## Co4 Cu1 Ta1 (space group F-43m)
DFT (PBEsol) results
energy of formation: -0.10 eV/atom

## Ru1 Si1 Ta1 (space group Cmcm)
BLYP results
remark: doubtful: it includes the strain energy of another functional's geometry
energy of formation: -0.31 eV/atom

## Bi1 K2 O6 Ru1 (space group Fm-3m)
BLYP results
remark: doubtful: it includes the strain energy of another functional's geometry
energy of formation: -1.23 eV/atom

## Ag1 Pd1 Zn1 (space group I4mm)
r²SCAN-L results
energy of formation: -0.26 eV/atom

## Y2RuP (space group Amm2)
r2SCAN meta-GGA results
energy of formation: -1.01 eV/atom

## La1 Pd1 Si2 Zn1 (space group I-4m2)
HSE06 hybrid DFT results
energy of formation: -0.86 eV/atom

## Al1 Bi1 In4 P4 (space group Imm2)
DFT-LDA results
energy of formation: -0.19 eV/atom

## Cd2 Ge1 Te4 (space group I-4)
DFT-LDA results
energy of formation: -0.19 eV/atom

## Nb2 Ta4 W3 (space group P-3m1)
r2SCAN meta-GGA results
energy of formation: -0.06 eV/atom

## Br2 Cl4 Rb2 Ti1 (space group I4/mmm)
r²SCAN+D3(BJ) results
energy of formation: -2.08 eV/atom

## cotunnite-type magnesium hydride
PET-OMAD-S (machine-learned potential) results
energy of formation: -0.15 eV/atom
observed: MgH2 (P42/mnm): formation enthalpy = -75.3 kJ/mol (298.15 K)

## MgMnO3 ilmenite
optPBE-vdW results
remark: not the ground state
energy of formation: -2.40 eV/atom

## Ag1 Au1 O2 (space group Pmna)
r2SCAN meta-GGA results
energy of formation: -0.21 eV/atom

## La1 Sc3 (space group Cmmm)
BEEF-vdW results
energy of formation: 0.08 eV/atom

## ScNi2Si (space group P63/mmc)
DFT (PBEsol) results
energy of formation: -0.80 eV/atom

## Cs1 Zn2 (space group Imma)
DFT-LDA results
energy of formation: 0.19 eV/atom

## Hf1 Sc2 Se4 (space group Cmmm)
r2SCAN meta-GGA results
energy of formation: -1.78 eV/atom

## Cd3Zn2SSe4 (space group R3m)
vdW-DF3-opt1 results
energy of formation: -0.61 eV/atom

## Al1 F6 Li1 Rb2 (space group Fm-3m)
DFT (PBEsol) results
energy of formation: -3.21 eV/atom

## Nb3Al5 (space group Cmmm)
MS2 results
energy of formation: -0.33 eV/atom

## silver indium telluride (space group R3m)
revTPSS results
remark: doubtful: it includes the strain energy of another functional's geometry
energy of formation: -0.12 eV/atom
observed: AgInTe2 (I-42d): formation enthalpy = -123 kJ/mol

## Br1 H3 Sn2 (space group Cmcm)
rVV10 results
energy of formation: -0.05 eV/atom

## Ge1 Sn1 (space group P4/nmm)
r2SCAN meta-GGA results
remark: doubtful: it includes the strain energy of another functional's geometry
energy of formation: 0.40 eV/atom

## Cu2 Zn1 Zr1 (space group Fm-3m)
DFT (PBEsol) results
energy of formation: -0.24 eV/atom

## Be1 In2 N4 Si1 (space group I-42m)
DFT (PBEsol) results
energy of formation: -0.53 eV/atom

## Al1 Mo1 Ti2 (space group P4/mmm)
RPA@r²SCAN results
energy of formation: -0.31 eV/atom

## Cr1 Mn1 Ta2 (space group P4/mmm)
RPA@r²SCAN results
energy of formation: -0.14 eV/atom

## Cs1 Mn1 O4 Rb2 (space group I-4)
DFT (PBEsol) results
energy of formation: -1.66 eV/atom

## S2 Se2 Te1 Zr1 (space group P-1)
rev-vdW-DF2 results
remark: doubtful: it includes the strain energy of another functional's geometry
energy of formation: -0.76 eV/atom

## La1 P1 Rh1 (space group P63/mmc)
TM results
energy of formation: -1.23 eV/atom

## O4 Pt1 Si1 (space group I41md)
rSCAN results
remark: doubtful: it includes the strain energy of another functional's geometry
energy of formation: -1.73 eV/atom

## Ca3 Cd2 Pt4 Y1 (space group C2)
r2SCAN meta-GGA results
energy of formation: -0.94 eV/atom